Computed values

When barium yttrium gallium oxide (Ba2YGaO5) [P21/c] is calculated with r2SCAN meta-GGA, the me* (DOS) is 0.52 m0, the conduction band effective density of states Nc at 300 K is 9.3e+18 cm^-3, the E_CB2 − E_CB1 is 0.40 eV, the hole effective mass mp* is 6.7 m0, the density-of-states mass md* for holes is 9.7 m0 and the Nv at 300 K is 7.5e+20 cm^-3.
When lanthanum nickel boride (LaNi5B2) [Immm] is calculated with r2SCAN meta-GGA, the avg. Bader vol. (La) is 18.5 Å³, the avg. Bader vol. (Ni) is 11.5 Å³ and the avg. Bader vol. (B) is 8.7 Å³.
We ran r2SCAN meta-GGA on strontium copper aluminum germanide (Sr2Cu4AlGe3) [P-4m2] and found that its magnitude of the Al quadrupole coupling constant is 8.11 MHz and its highest-frequency Al NQR line is 2.43 MHz.
We ran r2SCAN+U on barium manganese ruthenium oxide (Ba3MnRu2O9) [P-3m1] and found that its total magnetic moment per atom is 0.00 Bohr magnetons per atom.
We ran r2SCAN+U+rVV10 on rubidium lead manganese chloride (RbPbMn2Cl8) [P-3] and found that its total magnetic moment per atom is 0.75 Bohr magnetons per atom.
We ran r2SCAN+SOC on SnGe3O8 [Immm] and found that its spin splitting of the valence band is 0.00 meV, its linear-in-k valence-band spin-splitting parameter is 0.00 eV Å, its CB spin splitting is 0.00 meV and its spin-splitting strength α in the conduction band is 0.00 eV Å.
When Fe10O11F9 [Pm] is calculated with r2SCAN+U, the occupation n_3d per Fe atom is 5.6, the mean energy of the filled iron 3d states measured from the valence band edge is -5.50 eV, the occupation n_2p per O atom is 5.1, the mean energy of the filled oxygen 2p states measured from the valence band edge is -2.40 eV, the occupation n_2p per F atom is 5.7 and the mean energy of the filled fluorine 2p states measured from the valence band edge is -4.30 eV.
We ran r2SCAN+rVV10 on C4H10Al3FNO13P3 [P-1] and found that its electric field gradient Vzz at N is -2.14 ×10²¹ V/m², its nitrogen electric field gradient (EFG) asymmetry parameter is 0.44, its magnitude of the N quadrupole coupling constant is 1.06 MHz, its highest-frequency N NQR line is 0.912 MHz, its electric field gradient Vzz at F is -6.77 ×10²¹ V/m² and its fluorine electric field gradient (EFG) asymmetry parameter is 0.55.
We ran r2SCAN meta-GGA on rhombohedral BaCN2 and found that its electron effective mass m* is 0.84 m0.
When Y3Pd4Sn [Pm] is calculated with r2SCAN meta-GGA, the Y 4d PDOS at EF (states/eV/Y atom) is 0.73, the Pd 4d PDOS at EF (states/eV/Pd atom) is 0.14, the Sn 5s PDOS at EF (states/eV/Sn atom) is 0.050 and the Sn 5p PDOS at EF (states/eV/Sn atom) is 0.51.
We ran r2SCAN meta-GGA on strontium indium rhodium oxide (Sr2InRh3O8) [R3m] and found that its avg. Bader vol. (Sr) is 18.7 Å³, its avg. Bader vol. (In) is 12.8 Å³, its avg. Bader vol. (Rh) is 12.8 Å³ and its avg. Bader vol. (O) is 13.7 Å³.
We ran r2SCAN meta-GGA on ScZnGa [P63mc] and found that its occupation n_4p per Ga atom is 3.1 and its occupied Ga 4p band center relative to the Fermi level is -2.52 eV.